{"formula": "4H-silicon carbide", "case": "C–F complex (CSi–FC), 4H polytype, charge +2, spin 1/2, on the hexagonal site of Si and the quasi-cubic site of C, about Cs symmetry, nucleus: C with 4 Si at 1.88 to 1.89 Å, 4.42 Å from the atom with the most spin, mean of 2 alike", "xc": "HSE06 hybrid DFT", "A_iso(¹³C) [MHz]": 22.0, "axial component b of the carbon-13 hyperfine tensor (A∥ = a + 2b) [MHz]": 1.49, "Voronoi spin population of the atom [electrons]": 0.017, "net s-electron spin within the atom's projector augmented-wave sphere [electrons]": 0.004, "l = 1 component of the spin population in the atom's PAW sphere [electrons]": 0.007}
{"formula": "cubic carbon", "sg": "Fd3̄m", "case": "Al–S complex (AlC–SC), charge 0, spin 1/2, about Cs symmetry, nucleus: C with 3 C at 1.48 to 1.55 Å and 1 S at 1.71 Å, 1.71 Å from the atom with the most spin, mean of 2 alike", "xc": "DD-PBE0 on HSE06 geometries", "A_iso(¹³C) [MHz]": 150, "axial component b of the carbon-13 hyperfine tensor (A∥ = a + 2b) [MHz]": 19.2, "Voronoi spin population of the atom [electrons]": 0.176}